Q: What does HSE06 give for a Co<sub>i</sub> center in c-Si (charge +1, spin 1, about Td symmetry, nucleus: Si with 4 Si at 2.36 to 2.39 Å and 1 Co at 2.74 Å, 2.74 Å from the atom with the most spin, mean of 6 alike) (remark: the isotropic part lacks core polarization)?
A: The A<sub>iso</sub>(²⁹Si) is -7.59 MHz and the ²⁹Si anisotropic hyperfine parameter b (with A∥ = a + 2b) is -0.70 MHz.

Task: estimate the HSE06 result for the P<sub>C</sub>–Va<sub>C</sub> center in 4H-SiC (4H polytype, charge +2, spin 1/2, on the quasi-cubic site of C and the quasi-cubic site of C, about C1 symmetry, nucleus: Si with 3 C at 1.87 to 1.91 Å and 1 Si at 2.63 Å, 3.31 Å from the atom with the most spin) (remark: the isotropic part lacks core polarization).
Answer: A<sub>iso</sub>(²⁹Si) -26.0 MHz and ²⁹Si anisotropic hyperfine parameter b (with A∥ = a + 2b) -8.63 MHz

Task: estimate the r2SCAN on HSE06 geometries result for a Ta<sub>Si</sub> center in β-Si<sub>3</sub>N<sub>4</sub> (charge 0, spin 1/2, about Cs symmetry, nucleus: Si with 4 N at 1.73 to 1.74 Å, 4.59 Å from the atom with the most spin) (remark: the isotropic part lacks core polarization).
Answer: A<sub>iso</sub>(²⁹Si) -23.9 MHz and ²⁹Si anisotropic hyperfine parameter b (with A∥ = a + 2b) -1.53 MHz

Task: estimate the r2SCAN on HSE06 geometries result for a Cu<sub>Si</sub> center in quartz (SiO<sub>2</sub>) (P3<sub>2</sub>21, no. 154) (charge -1, spin 1, about C2 symmetry, nucleus: Si with 4 O at 1.59 to 1.63 Å, 3.11 Å from the atom with the most spin, mean of 2 alike) (remark: the isotropic part lacks core polarization).
Answer: A<sub>iso</sub>(²⁹Si) -1.10 MHz and ²⁹Si anisotropic hyperfine parameter b (with A∥ = a + 2b) -1.25 MHz